Compound  Symmetry  Method  Result
Au2BiGa  Pmmn  r2SCAN  mean Bader basin volume V_Bader of Au 23.3 Å³; mean Bader basin volume V_Bader of Ga 15.0 Å³; mean Bader basin volume V_Bader of Bi 27.4 Å³
Au10GaZn6  P-31m  r2SCAN  Ga NQCC (absolute value) 7.69 MHz; highest Ga NQR frequency 3.84 MHz